DFT results

Pd<sub>3</sub>Pt<sub>3</sub>GeSi<sub>2</sub> (space group P-6, #174), on the lattice of Pd3Ni3GeSi2
functional: PBE
remark: doubtful
density of states within about 0.2 eV of the Fermi level: 0.175 states/eV per atom

Ir<sub>2</sub>GeSi (space group P2<sub>1</sub>, #4), -1.5% biaxial strain in the (001) plane
functional: PBE+rVV10L
remark: doubtful
density of states within about 0.2 eV of the Fermi level: 0.116 states/eV per atom

V<sub>2</sub>InC (space group P6<sub>3</sub>/mmc, #194)
functional: PBE
density of states within about 0.2 eV of the Fermi level: 0.626 states/eV per atom

RuMnO4 (space group Cmmm)
functional: PW91
remark: doubtful
density of states within about 0.2 eV of the Fermi level: 0.485 states/eV per atom
spin polarisation near the Fermi level: 22.34 %
largest spin moment on one atom: 2.336 μB